Calculated properties

| Crystal | Symmetry | Functional | Remark | ΔHf [eV/atom] |
|---|---|---|---|---|
| TiCo4Ni3Si4 | Pm, #6 | r2SCAN | doubtful: it includes the strain energy of another functional's geometry | -0.4 |
| Ba2BiNbO6 | P4/mmm | LDA | doubtful: it includes the strain energy of another functional's geometry | -2.7 |